Computed values

| compound | symmetry | case | theory | remark | energy of formation [eV/atom] |
|---|---|---|---|---|---|
| VSnS<sub>2</sub>Se<sub>2</sub> | P-3m1, trigonal | - | r2SCAN+rVV10 | - | -0.68 |
| ThCr2Si2-type NpCo<sub>2</sub>Si<sub>2</sub> | - | - | DFT (PBEsol) | not the ground state | -0.50 |
| Mg<sub>2</sub>Zn<sub>5</sub>O<sub>7</sub> | Imm2, orthorhombic | Imm2 chemical order, 48% hetero-pairs | vdW-DF | - | -2.14 |
| FeCo<sub>8</sub> | I4/mmm, tetragonal | - | r2SCAN meta-GGA | doubtful: it includes the strain energy of another functional's geometry | -0.02 |
| MgHg<sub>2</sub>ZnTe<sub>4</sub> | P3m1, trigonal | - | DFT (PBEsol) | - | -0.34 |
| YTaN2O | P3221 | - | r2SCAN meta-GGA | doubtful: it includes the strain energy of another functional's geometry | -2.14 |
| Sc3Au2Al2Zn2 | Cm | - | DFT (PBEsol) | - | -0.62 |
| Ta<sub>3</sub>Ru<sub>3</sub>Cu<sub>4</sub> | P3m1, trigonal | - | r2SCAN-L | doubtful: it includes the strain energy of another functional's geometry | 0.26 |
| Ag<sub>3</sub>AlS<sub>4</sub> | Pc, monoclinic | - | HSE06 hybrid DFT | doubtful: it includes the strain energy of another functional's geometry | -0.29 |
| La2FeRu2Ni | C2/m | - | r2SCAN meta-GGA | - | -0.17 |
| Rh<sub>8</sub>FeCo | Cmmm, orthorhombic | - | MACE-MPA-0 (machine-learned potential) | - | 0.01 |
| Y2AsTe | R-3m | - | optB86b-vdW | doubtful: it includes the strain energy of another functional's geometry | -1.57 |
| MgAgAlTe<sub>3</sub> | Cm, monoclinic | - | DFT (PBEsol) | - | -0.45 |
| SrCoAlO6 | P-31c | - | DFT (PBEsol) | doubtful: two programs disagree under PBEsol | -1.67 |
| Sr5N2Se2 | C2/m | - | DFT (PBEsol) | - | -1.21 |
| Cs<sub>2</sub>K<sub>2</sub>CdAsP | R-3m, rhombohedral | R-3m chemical order, 100% hetero-pairs | MS1 | doubtful: it includes the strain energy of another functional's geometry | -0.42 |